Relaxed structures from a DFT study of a regular N atom near the interface of Si3N4 on Si(001)

They can include metastable forms and reference structures, such as a clean host or a free molecule. Learned potentials proposed many of the starting structures, and made any amorphous part.

A reaction's end (H19N72Si163, charge +1), relaxed in r2SCAN:
254
Lattice="11.5491 0 0 0 11.5491 0 0.5542 0.4135 28.1478" pbc="T T T"
N 6.865 3.529 0.032
Si 6.568 8.95 0.05
N 11.406 5.027 0.093
N 6.563 10.639 0.126
H 0.111 5.991 0.273
N 4.042 3.934 0.47
N 4.162 0.222 0.576
Si 9.719 0.458 0.802
Si 9.928 4.556 0.981
Si 9.722 8.468 0.978
Si 2.483 3.46 1.148
Si 5.645 3.798 1.217
Si 2.553 11.519 1.24
Si 2.813 7.725 1.324
Si 5.65 11.415 1.416
Si 5.209 7.833 1.545
Si 9.969 2.37 2.22
Si 2.124 5.664 2.341
Si 9.769 6.389 2.377
Si 5.885 5.809 2.508
Si 9.63 10.208 2.486
Si 5.994 1.917 2.58
Si 2.161 9.637 2.574
Si 2.267 1.804 2.706
Si 5.715 9.677 2.931
Si 8.037 2.164 3.726
Si 0.183 6.057 3.699
Si 0.2 2.149 3.789
Si 7.872 6.052 3.77
Si 0.098 9.885 3.766
Si 3.963 5.773 3.884
Si 7.823 9.85 3.954
Si 4.145 1.931 4.054
Si 3.836 9.736 4.217
Si 0.178 4.111 5.108
Si 7.925 4.082 5.115
Si 0.163 7.928 5.138
Si 0.161 0.225 5.193
Si 7.889 0.272 5.225
Si 7.848 7.888 5.24
Si 4.041 3.928 5.295
Si 3.942 7.702 5.311
Si 4 0.123 5.491
Si 9.823 4.063 6.513
Si 9.805 7.861 6.549
Si 9.804 0.181 6.599
Si 2.058 4.033 6.558
Si 6.012 4.034 6.553
Si 2.016 7.85 6.608
Si 5.921 7.842 6.59
Si 2.008 0.204 6.686
Si 6.006 0.188 6.681
Si 9.804 2.155 7.912
Si 5.951 5.936 7.946
Si 9.806 5.952 7.932
Si 9.798 9.77 7.947
Si 2.032 2.156 7.981
Si 5.967 2.151 7.973
Si 2.049 5.935 7.951
Si 2.06 9.769 7.97
Si 5.962 9.757 7.967
Si 3.999 2.159 9.29
Si 7.899 2.156 9.308
Si 11.679 2.156 9.342
Si 11.708 5.935 9.329
Si 3.998 5.961 9.282
Si 7.868 5.955 9.292
Si 7.873 9.741 9.331
Si 11.709 9.747 9.345
Si 4.011 9.776 9.3
Si 4.009 0.188 10.587
Si 7.874 0.187 10.59
Si 11.705 0.179 10.615
Si 3.988 4.074 10.676
Si 7.858 4.08 10.694
Si 11.71 4.066 10.734
Si 7.855 7.817 10.724
Si 11.723 7.819 10.738
Si 4.006 7.851 10.695
Si 2.093 0.207 11.944
Si 5.938 0.228 11.918
Si 9.783 11.676 11.947
Si 5.902 4.092 12.037
Si 2.103 4.084 12.096
Si 9.775 4.102 12.057
Si 2.112 7.833 12.121
Si 5.908 7.832 12.096
Si 9.783 7.769 12.08
Si 9.751 2.089 13.209
Si 2.133 2.097 13.345
Si 5.863 2.132 13.308
Si 9.762 9.743 13.312
Si 2.067 9.867 13.324
Si 5.968 9.876 13.273
Si 2.138 5.934 13.604
Si 5.877 5.917 13.556
Si 9.797 5.923 13.59
Si 7.837 2.036 14.521
Si 11.672 2.084 14.52
Si 4.039 10.008 14.576
Si 7.858 9.727 14.67
Si 11.675 9.722 14.667
Si 4.009 2.216 14.796
Si 7.807 5.849 14.913
Si 11.762 5.927 14.99
Si 4.027 5.93 15.114
Si 11.36 11.729 15.814
Si 7.887 11.72 15.896
Si 4.134 8.217 15.985
Si 4.133 0.289 16.106
Si 7.868 3.751 16.074
Si 11.72 3.785 16.102
Si 7.774 7.862 16.148
Si 11.833 7.982 16.264
H 1.267 0.268 16.396
Si 4.012 3.821 16.582
H 9.603 9.791 17.145
Si 9.66 0.715 17.336
Si 9.797 3.179 17.288
Si 9.734 8.303 17.319
Si 2.37 8.668 17.401
Si 6.11 11.7 17.401
Si 5.923 8.529 17.475
Si 2.321 0.268 17.611
Si 6.191 3.222 17.652
Si 1.835 3.328 17.728
N 6.104 10.134 18.187
N 2.13 10.255 18.289
N 1.687 1.63 18.51
N 6.318 1.55 18.459
N 2.776 7.431 18.555
N 5.663 7.38 18.749
H 6.4 6.685 18.837
N 9.817 4.007 18.875
N 6.665 4.338 18.949
N 1.351 4.522 18.94
H 11.594 7.176 18.905
H 6.805 10.084 18.938
N 4.031 5.096 19.434
Si 4.189 6.83 19.418
N 11.139 9.883 19.436
Si 9.937 11.144 19.427
Si 1.362 7.326 19.553
Si 9.822 8.704 19.625
Si 8.239 4.072 19.681
Si 11.344 4.25 19.764
Si 1.238 10.143 19.826
Si 0.795 1.361 20.082
N 8.76 10.075 20.137
N 10.682 0.87 20.227
Si 6.441 1.683 20.227
Si 5.383 4.298 20.193
Si 2.488 4.888 20.272
H 10.061 1.644 20.445
N 7.846 2.619 20.616
N 1.641 8.725 20.56
N 5.122 2.697 20.693
N 0.52 2.925 20.658
N 1.758 6.325 20.825
N 1.6 11.529 20.827
H 4.019 10.251 20.88
N 9.305 7.755 20.991
N 8.409 5.048 21.094
H 6.134 8.643 21.062
N 4.168 7.169 21.189
N 10.968 5.065 21.272
N 6.01 0.555 21.505
Si 2.591 7.718 21.546
H 6.54 5.782 21.613
Si 8.36 9.208 21.619
N 5.796 5.098 21.667
Si 9.612 6.148 21.695
N 6.635 9.212 21.743
N 3.111 4.366 21.814
N 4.006 10.392 21.891
Si 8.318 3.585 22.002
Si 11.265 3.487 22.052
Si 4.903 1.791 22.159
Si 4.303 5.699 22.223
Si 5.718 10.567 22.302
Si 2.676 11.467 22.255
N 3.187 1.571 22.36
N 9.802 2.768 22.38
H 11.608 8.784 22.532
Si 2.523 3.102 22.843
H 11.041 11.558 22.807
N 11.319 7.965 23.055
N 2.423 8.076 23.127
N 0.838 3.033 23.217
N 8.981 9.532 23.239
N 9.306 6.41 23.426
N 8.009 3.801 23.709
N 5.456 2.03 23.815
Si 9.833 8.076 23.846
N 2.114 10.832 23.819
N 10.907 11.514 23.817
N 8.237 0.937 23.856
Si 9.121 2.405 23.907
N 4.232 5.942 23.922
Si 1.116 7.424 23.945
N 6.067 10.818 24.007
N 1.371 5.78 24.089
H 4.454 7.916 24.247
Si 9.242 11.075 24.188
Si 2.684 9.239 24.335
Si 6.603 0.878 24.448
N 3.097 3.525 24.378
H 0.611 5.267 24.53
Si 8.403 5.319 24.487
N 4.319 8.817 24.697
Si 11.999 2.74 24.844
Si 2.838 5.199 24.752
Si 0.812 11.535 24.785
N 7.055 6.296 24.888
Si 5.508 5.636 25.026
N 10.293 2.505 25.073
Si 4.482 2.791 25.074
N 1.417 8.427 25.338
Si 5.574 9.764 25.295
N 1.308 1.482 25.534
N 10.109 8.392 25.565
N 5.251 4.134 25.796
N 11.958 4.083 25.901
N 8.821 10.833 25.86
N 9.123 4.876 26.016
N 6.588 1.006 26.19
N 11.9 10.709 26.155
N 3.937 1.726 26.315
Si 10.319 3.717 26.255
N 6.994 8.837 26.285
Si 11.675 9.031 26.276
Si 6.781 7.073 26.449
Si 8.83 9.222 26.363
N 2.823 5.336 26.489
N 4.759 10.576 26.524
N 5.204 6.515 26.573
Si 2.318 1.714 26.944
Si 5.047 0.63 27.004
H 4.054 10.032 27.004
Si 8.012 11.937 27.036
Si 4.451 5.06 27.076
Si 1.424 4.574 27.162
H 10.28 3.25 27.638
Si 8.591 5.079 27.686
N 7.804 6.581 27.692
Si 12.007 11.075 27.834
N 9.045 1.33 27.9
N 2.065 3.179 27.939
H 2.988 8.324 28.041
N 11.612 9.245 28.04
N 2.046 11.882 27.997
H 7.758 2.974 28.124
H 8.395 7.309 28.081
N 8.849 9.001 28.072

A reaction's end (H19N72Si163, charge +1), relaxed in r2SCAN:
254
Lattice="11.5491 0 0 0 11.5491 0 0.5542 0.4135 28.1478" pbc="T T T"
N 6.866 3.529 0.032
Si 6.569 8.95 0.05
N 11.407 5.027 0.094
N 6.563 10.638 0.126
H 0.112 5.991 0.274
N 4.043 3.933 0.471
N 4.163 0.22 0.577
Si 9.72 0.457 0.801
Si 9.929 4.556 0.983
Si 9.723 8.466 0.978
Si 2.484 3.459 1.149
Si 5.646 3.797 1.218
Si 2.554 11.517 1.241
Si 2.815 7.724 1.323
Si 5.651 11.413 1.417
Si 5.211 7.832 1.544
Si 9.97 2.369 2.22
Si 2.125 5.663 2.34
Si 9.77 6.389 2.377
Si 5.886 5.808 2.508
Si 9.631 10.207 2.486
Si 5.995 1.916 2.58
Si 2.163 9.635 2.575
Si 2.267 1.804 2.707
Si 5.716 9.675 2.931
Si 8.037 2.163 3.725
Si 0.184 6.056 3.699
Si 0.201 2.148 3.789
Si 7.872 6.052 3.771
Si 0.098 9.884 3.766
Si 3.964 5.771 3.883
Si 7.823 9.849 3.953
Si 4.145 1.932 4.054
Si 3.837 9.734 4.218
Si 0.178 4.111 5.107
Si 7.925 4.081 5.114
Si 0.163 7.927 5.138
Si 0.161 0.224 5.192
Si 7.889 0.272 5.223
Si 7.848 7.888 5.239
Si 4.041 3.929 5.297
Si 3.943 7.698 5.311
Si 3.999 0.123 5.489
Si 9.823 4.062 6.512
Si 9.805 7.861 6.549
Si 9.804 0.181 6.597
Si 2.058 4.034 6.558
Si 6.013 4.035 6.554
Si 2.016 7.848 6.607
Si 5.921 7.84 6.59
Si 2.007 0.205 6.684
Si 6.005 0.19 6.677
Si 9.803 2.154 7.91
Si 9.805 5.952 7.931
Si 9.798 9.77 7.946
Si 2.031 2.156 7.979
Si 5.966 2.151 7.971
Si 2.047 5.935 7.953
Si 5.958 5.936 7.951
Si 2.06 9.769 7.967
Si 5.956 9.758 7.96
Si 3.998 2.16 9.287
Si 7.897 2.153 9.304
Si 11.677 2.153 9.34
Si 11.703 5.937 9.329
Si 3.999 5.963 9.278
Si 7.876 5.954 9.302
Si 7.866 9.74 9.32
Si 11.711 9.749 9.342
Si 4.009 9.781 9.299
Si 4.003 0.192 10.589
Si 7.867 0.181 10.579
Si 11.707 0.179 10.616
Si 3.989 4.077 10.671
Si 7.862 4.071 10.699
Si 11.704 4.065 10.73
Si 7.854 7.827 10.724
Si 11.72 7.822 10.735
Si 4.007 7.853 10.69
Si 5.936 0.223 11.913
Si 9.774 11.656 11.931
Si 2.092 0.214 11.954
Si 5.901 4.088 12.036
Si 2.099 4.09 12.082
Si 9.779 4.076 12.068
Si 2.113 7.847 12.111
Si 5.907 7.834 12.093
Si 9.781 7.807 12.081
Si 9.753 2.045 13.212
Si 2.129 2.121 13.346
Si 5.864 2.128 13.304
Si 9.788 9.768 13.349
Si 2.068 9.867 13.329
Si 5.971 9.873 13.27
Si 9.761 5.939 13.55
Si 2.141 5.941 13.584
Si 5.872 5.913 13.553
Si 7.835 2.015 14.52
Si 11.671 2.007 14.525
Si 4.043 10.02 14.566
Si 7.856 9.739 14.67
Si 11.702 9.81 14.712
Si 4.011 2.179 14.79
Si 7.8 5.857 14.917
Si 11.732 6.029 14.918
Si 4.019 5.946 15.114
Si 11.45 3.88 15.88
Si 7.845 11.718 15.916
Si 4.124 8.23 15.98
Si 11.641 11.759 16.03
Si 4.024 0.271 16.128
Si 7.878 3.744 16.06
Si 7.768 7.873 16.147
Si 11.827 8.019 16.256
H 1.274 3.483 16.572
Si 4.087 3.799 16.562
H 9.59 9.798 17.151
Si 9.675 0.659 17.292
Si 9.776 3.125 17.316
Si 9.729 8.309 17.319
Si 2.363 8.673 17.402
Si 6.04 11.699 17.395
Si 2.011 11.769 17.399
Si 5.911 8.532 17.473
Si 6.219 3.208 17.659
Si 2.081 3.239 17.947
N 6.08 10.134 18.19
N 2.11 10.24 18.265
N 6.305 1.549 18.46
N 1.678 1.621 18.52
N 2.775 7.423 18.549
N 5.66 7.376 18.743
H 6.403 6.688 18.835
N 9.826 3.99 18.879
N 1.379 4.488 18.943
H 11.598 7.161 18.897
H 6.805 10.096 18.918
N 6.674 4.335 18.951
N 4.032 5.09 19.439
Si 4.188 6.83 19.413
N 11.135 9.884 19.444
Si 9.928 11.144 19.414
Si 1.363 7.332 19.549
Si 9.822 8.707 19.626
Si 8.245 4.067 19.688
Si 11.352 4.227 19.768
Si 1.247 10.142 19.803
Si 0.788 1.346 20.095
N 8.752 10.071 20.134
N 10.675 0.867 20.221
Si 6.436 1.679 20.228
Si 5.391 4.297 20.197
Si 2.494 4.902 20.294
H 10.056 1.648 20.416
N 7.844 2.616 20.619
N 1.643 8.726 20.554
N 5.121 2.699 20.699
N 0.523 2.913 20.669
N 1.75 6.329 20.824
N 1.596 11.52 20.829
H 4.023 10.27 20.87
N 9.307 7.752 20.991
H 6.14 8.659 21.042
N 8.416 5.043 21.096
N 4.164 7.163 21.186
N 10.973 5.057 21.265
N 6.006 0.553 21.506
Si 2.59 7.724 21.543
H 6.543 5.789 21.614
Si 8.36 9.207 21.617
N 5.8 5.103 21.668
Si 9.618 6.147 21.694
N 6.634 9.209 21.744
N 3.112 4.37 21.824
N 4.004 10.39 21.885
Si 8.318 3.582 22.006
Si 11.266 3.482 22.059
Si 4.901 1.788 22.162
Si 4.308 5.703 22.228
Si 5.716 10.563 22.302
Si 2.672 11.463 22.251
N 3.184 1.57 22.36
N 9.802 2.767 22.385
H 11.608 8.778 22.524
Si 2.523 3.1 22.849
H 11.044 11.548 22.807
N 11.321 7.962 23.053
N 2.424 8.075 23.126
N 0.839 3.033 23.223
N 8.981 9.529 23.238
N 9.31 6.405 23.425
N 8.008 3.799 23.712
N 5.456 2.027 23.816
Si 9.834 8.075 23.845
N 2.116 10.831 23.819
N 10.908 11.512 23.817
N 8.237 0.935 23.856
Si 9.121 2.402 23.912
N 4.236 5.943 23.925
Si 1.117 7.422 23.944
N 6.067 10.815 24.006
N 1.373 5.779 24.09
H 4.454 7.913 24.25
Si 9.243 11.073 24.187
Si 2.684 9.238 24.335
Si 6.603 0.874 24.448
N 3.1 3.524 24.382
H 0.614 5.266 24.534
Si 8.405 5.317 24.489
N 4.319 8.815 24.697
Si 11.998 2.737 24.849
Si 2.84 5.198 24.755
Si 0.814 11.533 24.785
N 7.058 6.296 24.889
Si 5.512 5.634 25.029
N 10.292 2.502 25.078
Si 4.484 2.789 25.077
N 1.418 8.425 25.337
Si 5.574 9.762 25.295
N 1.31 1.479 25.536
N 10.11 8.39 25.564
N 5.253 4.133 25.799
N 11.958 4.082 25.903
N 8.823 10.832 25.86
N 9.125 4.875 26.017
N 6.589 1.004 26.189
N 11.902 10.707 26.155
N 3.938 1.724 26.317
Si 10.319 3.716 26.258
N 6.995 8.836 26.284
Si 11.677 9.03 26.276
Si 8.831 9.22 26.363
N 2.825 5.336 26.491
Si 6.783 7.073 26.45
N 4.759 10.573 26.524
N 5.207 6.514 26.575
Si 2.319 1.713 26.945
Si 5.048 0.627 27.005
H 4.054 10.029 27.004
Si 8.013 11.936 27.036
Si 4.452 5.059 27.078
Si 1.425 4.573 27.164
H 10.28 3.249 27.641
Si 8.593 5.078 27.687
N 7.806 6.581 27.693
Si 12.008 11.073 27.834
N 9.046 1.329 27.899
N 2.066 3.178 27.939
H 2.989 8.324 28.04
N 11.613 9.243 28.039
N 2.047 11.88 27.998
H 7.759 2.974 28.124
H 8.397 7.309 28.082
N 8.851 9 28.071

A reaction's end (H19N72Si163, charge +1), relaxed in r2SCAN:
254
Lattice="11.5491 0 0 0 11.5491 0 0.5542 0.4135 28.1478" pbc="T T T"
N 6.863 3.53 0.03
N 11.404 5.028 0.093
Si 6.569 8.952 0.052
N 6.562 10.641 0.125
H 0.111 5.991 0.276
N 4.041 3.934 0.471
N 4.162 0.223 0.577
Si 9.719 0.458 0.803
Si 9.927 4.556 0.982
Si 9.723 8.468 0.978
Si 2.483 3.46 1.151
Si 5.645 3.798 1.218
Si 2.553 11.518 1.241
Si 2.817 7.724 1.324
Si 5.651 11.415 1.417
Si 5.213 7.832 1.545
Si 9.97 2.369 2.22
Si 2.126 5.664 2.342
Si 9.77 6.389 2.377
Si 5.887 5.808 2.509
Si 9.632 10.206 2.487
Si 5.995 1.917 2.58
Si 2.164 9.634 2.575
Si 2.268 1.804 2.707
Si 5.717 9.676 2.931
Si 8.039 2.162 3.724
Si 0.185 6.056 3.7
Si 0.202 2.147 3.789
Si 7.874 6.05 3.771
Si 0.1 9.883 3.766
Si 3.966 5.771 3.885
Si 7.825 9.848 3.953
Si 4.147 1.929 4.055
Si 3.839 9.733 4.219
Si 0.181 4.109 5.108
Si 7.928 4.079 5.114
Si 0.166 7.926 5.14
Si 0.164 0.223 5.192
Si 7.892 0.27 5.223
Si 7.851 7.886 5.24
Si 4.044 3.926 5.297
Si 3.947 7.699 5.316
Si 4.003 0.121 5.491
Si 9.826 4.059 6.513
Si 9.808 0.179 6.597
Si 2.061 4.03 6.559
Si 6.017 4.029 6.553
Si 2.019 7.846 6.609
Si 5.928 7.838 6.595
Si 9.807 7.859 6.55
Si 2.011 0.202 6.685
Si 6.01 0.186 6.679
Si 9.808 2.15 7.91
Si 5.963 5.928 7.95
Si 9.809 5.948 7.931
Si 9.803 9.769 7.946
Si 5.973 2.146 7.973
Si 2.036 2.153 7.981
Si 2.051 5.931 7.953
Si 2.064 9.767 7.969
Si 5.968 9.756 7.967
Si 7.905 2.148 9.308
Si 4.005 2.154 9.287
Si 11.682 2.15 9.342
Si 7.88 5.945 9.302
Si 11.708 5.931 9.329
Si 4.006 5.955 9.277
Si 7.88 9.742 9.331
Si 11.713 9.746 9.344
Si 4.016 9.775 9.298
Si 4.014 0.185 10.588
Si 7.886 0.185 10.597
Si 11.711 0.176 10.618
Si 3.996 4.069 10.671
Si 7.874 4.063 10.704
Si 11.71 4.061 10.733
Si 4.013 7.845 10.686
Si 7.861 7.818 10.721
Si 11.721 7.817 10.734
Si 2.099 0.203 11.947
Si 5.944 0.222 11.917
Si 5.911 4.082 12.034
Si 9.794 11.671 11.958
Si 2.107 4.08 12.083
Si 9.79 4.069 12.079
Si 2.117 7.831 12.103
Si 5.914 7.832 12.089
Si 9.783 7.779 12.082
Si 2.143 2.104 13.339
Si 5.879 2.126 13.309
Si 9.799 2.06 13.258
Si 9.776 9.747 13.33
Si 2.072 9.851 13.315
Si 5.973 9.871 13.273
Si 5.889 5.914 13.542
Si 2.139 5.933 13.583
Si 9.786 5.92 13.57
Si 7.851 2.018 14.524
Si 11.727 2.02 14.58
Si 4.04 10.017 14.566
Si 7.859 9.733 14.674
Si 11.692 9.734 14.673
Si 4.016 2.194 14.784
Si 7.808 5.852 14.915
Si 11.748 5.942 14.948
Si 4.032 5.948 15.084
Si 7.844 11.717 15.918
Si 4.13 8.219 15.971
Si 11.603 11.68 15.954
Si 4.026 0.281 16.12
Si 7.865 3.743 16.066
Si 11.686 3.818 16.058
Si 7.771 7.867 16.15
Si 11.831 7.963 16.239
Si 4.051 3.84 16.538
H 9.622 9.788 17.14
Si 9.677 0.665 17.29
Si 9.789 3.161 17.283
Si 9.741 8.297 17.312
Si 1.971 11.677 17.304
Si 2.356 8.629 17.385
Si 6.035 11.698 17.399
Si 5.91 8.528 17.471
Si 1.847 3.52 17.643
Si 6.193 3.217 17.654
H 0.451 1.66 17.937
N 6.071 10.131 18.19
N 2.101 10.207 18.239
N 1.373 1.583 18.396
N 6.289 1.551 18.459
N 2.768 7.409 18.555
N 5.658 7.373 18.742
H 6.395 6.677 18.823
N 9.811 4 18.872
H 11.59 7.192 18.922
H 6.795 10.092 18.919
N 6.659 4.335 18.95
N 1.342 4.552 18.956
N 4.024 5.094 19.442
Si 4.188 6.828 19.416
Si 9.908 11.145 19.427
N 11.13 9.9 19.458
Si 1.362 7.334 19.563
Si 9.822 8.705 19.619
Si 8.233 4.068 19.682
Si 11.327 4.253 19.764
Si 1.25 10.143 19.785
N 8.735 10.06 20.118
Si 0.709 1.33 20.166
Si 6.427 1.682 20.226
Si 5.378 4.297 20.196
N 10.614 0.847 20.31
Si 2.487 4.907 20.292
H 9.99 1.617 20.539
N 7.836 2.619 20.62
N 1.657 8.741 20.554
N 5.11 2.698 20.699
N 0.509 2.925 20.657
N 1.754 6.341 20.844
N 1.614 11.539 20.803
H 4.022 10.271 20.87
N 9.302 7.755 20.988
H 6.13 8.656 21.049
N 8.406 5.048 21.091
N 4.17 7.17 21.189
N 10.964 5.071 21.269
N 6.003 0.556 21.506
Si 2.6 7.736 21.546
H 6.534 5.787 21.609
Si 8.353 9.206 21.611
N 5.794 5.098 21.669
Si 9.605 6.154 21.694
N 6.628 9.21 21.745
N 3.106 4.37 21.823
N 4.001 10.392 21.884
Si 8.306 3.591 22.005
Si 11.26 3.503 22.059
Si 4.899 1.791 22.164
Si 4.303 5.705 22.227
Si 5.715 10.566 22.303
Si 2.676 11.467 22.255
N 3.182 1.572 22.367
N 9.797 2.783 22.382
H 11.605 8.781 22.519
H 11.036 11.541 22.806
Si 2.522 3.104 22.851
N 11.318 7.967 23.051
N 2.424 8.082 23.128
N 0.835 3.035 23.216
N 8.978 9.535 23.232
N 9.302 6.412 23.424
N 8.002 3.805 23.712
N 5.453 2.032 23.817
Si 9.831 8.081 23.841
N 2.109 10.834 23.815
N 10.904 11.515 23.816
N 8.234 0.941 23.853
Si 9.116 2.41 23.909
N 4.231 5.946 23.925
Si 1.115 7.427 23.942
N 6.064 10.82 24.008
N 1.369 5.783 24.091
Si 9.238 11.077 24.184
H 4.45 7.918 24.251
Si 2.682 9.242 24.339
Si 6.6 0.879 24.449
N 3.095 3.528 24.384
H 0.611 5.274 24.541
Si 8.4 5.323 24.489
N 4.317 8.82 24.699
Si 11.996 2.741 24.845
Si 2.836 5.203 24.756
Si 0.809 11.537 24.784
N 7.054 6.3 24.89
Si 5.508 5.638 25.03
N 10.29 2.508 25.073
Si 4.48 2.793 25.079
N 1.414 8.429 25.337
Si 5.574 9.765 25.298
N 1.307 1.483 25.533
N 10.107 8.395 25.561
N 5.25 4.137 25.799
N 11.957 4.084 25.901
N 8.817 10.835 25.857
N 9.123 4.879 26.016
N 6.587 1.008 26.19
N 11.898 10.711 26.154
N 3.935 1.727 26.317
Si 10.317 3.719 26.256
N 6.993 8.839 26.285
Si 11.673 9.033 26.275
Si 8.828 9.224 26.362
N 2.822 5.339 26.492
Si 6.78 7.076 26.452
N 4.756 10.578 26.523
N 5.203 6.518 26.576
Si 2.317 1.715 26.945
Si 5.047 0.631 27.006
H 4.053 10.034 27.006
Si 8.011 11.938 27.036
Si 4.45 5.062 27.08
Si 1.423 4.575 27.165
H 10.278 3.25 27.637
Si 8.59 5.08 27.687
N 7.804 6.583 27.693
Si 12.007 11.075 27.834
N 9.046 1.33 27.898
N 2.064 3.18 27.939
H 2.996 8.321 28.039
N 11.612 9.245 28.038
N 2.046 11.882 27.997
H 7.757 2.975 28.123
H 8.395 7.311 28.083
N 8.851 9.004 28.07
